Task: estimate the DFT (r2SCAN) result for YThAu2AlSn in P-4m2, #115.
Answer: ΔH_f -0.79 eV per atom

Task: estimate the r2SCAN+rVV10 result for CuInSn2SiN4 in R3m, #160.
Answer: ΔH_f -0.05 eV per atom

Task: estimate the r2SCAN+rVV10 result for Sc4Te5 in P6_3/mmc, #194 (spin-unpolarized).
Answer: ΔH_f -1.39 eV per atom

Task: estimate the r2SCAN+rVV10 result for BiCu(CO3)2 in P2_1, #4.
Answer: ΔH_f -1.28 eV per atom

Q: What does DFT (r2SCAN) give for B2 CuZn?
A: The ΔH_f is -0.11 eV per atom.
Experimentally, it has a formation enthalpy of -24.1 kJ/mol, or -0.125 eV/atom (ordered).

Task: estimate the DFT (r2SCAN) result for ZrTa3B6 in Amm2, #38.
Answer: ΔH_f -0.88 eV per atom

Q: What does DFT (r2SCAN) give for Fe3Rh5Si2 in P4/mbm, #127?
A: The ΔH_f is -0.33 eV per atom.

Q: What does DFT (r2SCAN) give for Na2Fe3Al3H18 in C2?
A: The ΔH_f is -0.13 eV per atom.

Q: What does DFT (r2SCAN) give for MoNi4 in I4/m, #87?
A: The ΔH_f is -0.04 eV per atom.

Q: What does r2SCAN+rVV10 give for Y3HfO(OH)11 in P1, #1?
A: The ΔH_f is -2.18 eV per atom.

Task: estimate the DFT (r2SCAN) result for ZnGa2GeAs4 in I-42m, #121.
Answer: ΔH_f -0.34 eV per atom

Task: estimate the r2SCAN+U result for Cr5O9 in C2/c, #15.
Answer: ΔH_f -2.16 eV per atom

Q: What does r2SCAN+U give for YCo(BO3)2 in P2/c, #13?
A: The ΔH_f is -2.48 eV per atom.

Task: estimate the r2SCAN+rVV10 result for PdIn2Se4 in R-3m, #166.
Answer: ΔH_f -0.52 eV per atom

Q: What does DFT-PBEsol give for CoPdSe2 in P4_2/mmc, #131?
A: The ΔH_f is -0.16 eV per atom.

Q: What does DFT (r2SCAN) give for FeNiPd2As2 in P-4m2, #115?
A: The ΔH_f is -0.26 eV per atom.

Q: What does DFT (r2SCAN) give for Pt in Fm-3m?
A: The ΔH_f is 0.00 eV per atom.

Task: estimate the r2SCAN+rVV10 result for Au2HgIn in Pmmn, #59.
Answer: ΔH_f -0.13 eV per atom

Q: What does r2SCAN+rVV10 give for ScAg3GaBi3 in P4mm?
A: The ΔH_f is -0.16 eV per atom.

Task: estimate the r2SCAN+rVV10 result for NbVTe3 in P3m1, #156.
Answer: ΔH_f -0.50 eV per atom

Task: estimate the DFT (r2SCAN) result for NaMoRe2O6 in P-1, #2.
Answer: ΔH_f -1.79 eV per atom

Task: estimate the DFT (r2SCAN) result for filled skutterudite CaFe4As12 (spin-unpolarized).
Answer: ΔH_f -0.23 eV per atom

Task: estimate the r2SCAN+rVV10 result for Cu2HgRuSe4 in P2_1/m, #11.
Answer: ΔH_f -0.19 eV per atom

Task: estimate the DFT (r2SCAN) result for Ca2BeO3 in Cmcm, #63.
Answer: ΔH_f -3.00 eV per atom